First-principles data

PBEsol ΔSCF on r2SCAN+rVV10 geometries run on H-terminated Si(100)-(2×1) (one H per dimer atom), Si atom (in C4H12NSi; bonded to 2 H and N, and to Si of the surface) of the adsorbed product of the step Si-H* + SiH2(NEt2)2 → Si-SiH2(NEt2)* + HNEt2, θ = 0.85 nm⁻² (remark: its lab check passed, but had no case like this; the product may have lower forms) finished: Si 2p3/2 core-level binding energy (CLBE, from the surface's pre-adsorption vacuum level, aligned to one measured peak) = 104.90 eV, ΔEB(Si 2p3/2) relative to the substrate line = 0.91 eV
r2SCAN+rVV10 run on Ca and Zr co-doped wurtzite AlN (16.7% and 16.7% of cation sites, respectively), film orientation (0001), +3% biaxial strain, single quasi-random Al32Ca8Zr8N48 supercell, mono-domain finished: clamped-ion e33 = -0.36 C/m2, internal-strain contribution to the piezoelectric constant e33 = 2.91 C/m2, elastic stiffness coefficient C33, clamped-ion contribution = 336 GPa
r2SCAN+rVV10 run on polar o-phase (Pca21) HfO2 (101) film with 4 layers of metal ions and vacuum on both sides, spontaneous polarization along c, positive termination gains 1 F⁻ and negative termination has 1 O swapped for F, both per 36 Å² (remark: not checked against measurements) finished: average bond length in cation layer 1 from the positive polar surface = 2.048 Å, average bond length in cation layer 2 from the positive polar surface = 2.135 Å, average bond length in cation layer 3 from the positive polar surface = 2.133 Å, average bond length in cation layer 4 from the positive polar surface = 2.045 Å
CCSD(T)//ωB97X-D3(BJ) run on electron-attachment-induced fragmentation of vapor-phase CCl3Br into CCl2Br⁻ and neutral Cl (remark: not checked against measurements) finished: 0 K thermochemical threshold energy = 0.71 eV